{"compound": "baddeleyite (ZrO₂)", "system": "vanadium at the zirconium position, charge 0, spin 1/2, about C1 symmetry, nucleus: Zr with 7 O at 2.04 to 2.29 Å, 3.15 Å from the atom with the most spin", "method": "HSE06", "remark": "hardly checked against measurements for such a metal; the isotropic part is numerically unsure by about 3 MHz; the isotropic part lacks core polarization", "⁹¹Zr isotropic hyperfine coupling constant [MHz]": -15.0}
{"compound": "ZrHfO₄", "space_group": "Pc", "system": "defect pair of fluorine at the oxygen position and aluminum at the zirconium position, polar orthorhombic phase, Hf and Zr in alternate (001) planes, charge -1, spin 1/2, on the O site with 1 Hf and 2 Zr at a mean 2.11 Å, about C1 symmetry, nucleus: Zr with 6 O at 2.08 to 2.44 Å and 1 F at 2.47 Å, with the most spin", "method": "PBEsol on HSE06 geometries", "remark": "hardly checked against measurements for such a metal; much of the isotropic part may be the PAW potential's error; the isotropic part is numerically unsure by about 3 MHz; the orbital term is left out, and may be large; the isotropic part lacks core polarization", "⁹¹Zr isotropic hyperfine coupling constant [MHz]": 33.3}